## disodium metasilicate in Cmc2$_{1}$
r2SCAN results
ΔH$_{f}$: -2.6 eV/atom
measured: formation enthalpy = -2.6859 eV/atom (298 K)

## Mg$_{4}$Ru$_{2}$CuAg in P4/mmm, m/n superlattice, m = 3, n = 3
HSE06 results
ΔH$_{f}$: -0.1 eV/atom

## Fe$_{2}$Co$_{4}$ZnSi in P4/nmm, m/n superlattice, m = 2, n = 2
r2SCAN results
ΔH$_{f}$: -0.3 eV/atom

## rock-salt hafnium mononitride in Fm-3m
PET-OMat-S (machine-learned potential) results
ΔH$_{f}$: -1.8 eV/atom
measured: formation enthalpy = -369.4 kJ/mol (NaCl type)

## MgCu2SnS4 in P-42m
LDA results
ΔH$_{f}$: -0.7 eV/atom

## Y$_{5}$C in R-3m
PBEsol results
ΔH$_{f}$: -0.1 eV/atom

## Hf$_{2}$GaC in R3m
PBEsol results
ΔH$_{f}$: -0.8 eV/atom

## AlInSe$_{2}$ in Pmmn, m/n superlattice, m = 2, n = 2
MS-B86bl results
ΔH$_{f}$: -0.5 eV/atom